Calculated properties

Ag₂ClBr (010) [Fmm2], 11.8 Å thick / HSE06 / calculated band gap 3.14 eV
Ba₂SbSnP (010) [P2₁/m], 6.9 Å thick / HSEsol / calculated band gap 1.25 eV
V₂Pt₃Zn (110) [P4/mmm], 7.7 Å thick / PBEsol / calculated band gap 0.00 eV
Co₄PdAl₅ (101) [P4/mmm], 8.3 Å thick / BEEF-vdW / calculated band gap 0.00 eV